Calculations on NaAgSe [P63mc] with r2SCAN meta-GGA yield a volume of 25.4 Å³/atom.
Calculations on CsBa2Fe2F11 [I4/mmm] with r2SCAN+U yield a theoretical least direct gap of 3.81 eV.
Calculations on LuYN2 [P4/mmm] with r2SCAN+rVV10 yield a magnetic moment of 0.00 μB/atom.
With r2SCAN meta-GGA, we obtain for VMo3 [Fm-3m] a shear modulus of 108 GPa and a Young's modulus of 284 GPa.
With r2SCAN meta-GGA, we obtain for Pb2NiIrO6 [C2/m] a magnetic moment of 0.00 μB/atom.
With r2SCAN meta-GGA, we obtain for Mn5Fe2S8 [P-42m] a volume of 21.4 Å³/atom.
With DFT (PBE), we obtain for SrFeH8 [P42/nmc] a density of 3.04 g/cm³, an energy above competing phases of 28 meV/atom and a cohesive energy of 2.67 eV/atom.
With r2SCAN meta-GGA, we obtain for potassium aurate [Cmcm] an electronic permittivity by r2SCAN of 3.48.
Calculations on NaAuSe2 [P21/c] with r2SCAN+rVV10 yield a formation energy of -0.59 eV/atom.
Calculations on FeIn2O4(OH) [P3m1] with r2SCAN meta-GGA yield a formation energy of -1.65 eV/atom.
Calculations on BaZnSn2Se6 [P1] with r2SCAN+rVV10 yield a density of 5.30 g/cm³, an energy above competing phases of 42 meV/atom and a cohesive energy of 3.60 eV/atom.
With HSE06 hybrid DFT, we obtain for Mg3AsP [P3m1] a theoretical band gap of 1.71 eV.
Calculations on Ba2YMoO6 [C2/m] with r2SCAN+U yield a formation energy of -3.09 eV/atom.
With r2SCAN meta-GGA, we obtain for Th6FeGe3 [Immm] a magnetic moment of 0.00 μB/atom.
With DFT (PBE), we obtain for Ca2PI [R-3m] a formation energy of -1.43 eV/atom.
With r2SCAN meta-GGA, we obtain for Ac2O2S [I4/mmm] a formation energy of -3.35 eV/atom.